Cd₂GeSe₄(101) (I4̄2m) / the study of adsorption in HSE06 (starting from r²SCAN's structures) / H adsorption energy (HSE06) 0.99 eV
Ag₂CdSiSeS₃(010) (Pmn2₁), slab: large / the study of adsorption in HSE06 (starting from r²SCAN's structures) / H adsorption energy (HSE06) 1.54 eV
AgMg2InTe4 (I-42m), (001) surface, slab: large / the study of adsorption in HSE06 (starting from r²SCAN+rVV10's structures) (remark: at this coverage) / H adsorption energy (HSE06) 1.37 eV
HfZrN₂(101̄4) (R3̄m) / the study of adsorption in HSE06 (starting from r²SCAN's structures) / H adsorption energy (HSE06) -0.368 eV
AgSbTe(100) (C2/m) / the study of adsorption in HSE06 (starting from r²SCAN+rVV10's structures) / H adsorption energy (HSE06) 0.63 eV
BaRu₂B₂(001) (I4/mmm) / the study of adsorption in HSE06 (starting from r²SCAN's structures) / H adsorption energy (HSE06) -0.07 eV
MgRh₃(111) (Pm3̄m) / the study of adsorption in HSE06 (starting from r²SCAN's structures) / H adsorption energy (HSE06) -0.838 eV
Li₃Ir₂Al₃(0001) (R3m) / the study of adsorption in HSE06 (starting from r²SCAN's structures) / H adsorption energy (HSE06) -0.71 eV / S adsorption energy (HSE06) -1.707 eV / hydrogen adsorption energy minus sulfur adsorption energy with the HSE06 hybrid functional 1.00 eV
YNb2Ga4 (I4/mmm), (101) surface / the study of adsorption in HSE06 (starting from r²SCAN's structures) / H adsorption energy (HSE06) -0.62 eV / N adsorption energy (HSE06) -0.90 eV / hydrogen adsorption energy minus nitrogen adsorption energy with the HSE06 hybrid functional 0.27 eV
Cu₂CdGeSe₃S(010) (Cm) / the study of adsorption in HSE06 (starting from r²SCAN+rVV10's structures) (remark: at this coverage) / H adsorption energy (HSE06) 0.78 eV
anhydrite (CaSO4) (Cmcm), (100) surface / the study of adsorption in HSE06 (starting from r²SCAN+rVV10's structures) / H adsorption energy (HSE06) 2.26 eV
antifluorite Sr₂Si(111), slab: large / the study of adsorption in HSE06 (starting from r²SCAN's structures) (remark: at this coverage) / H adsorption energy (HSE06) 0.03 eV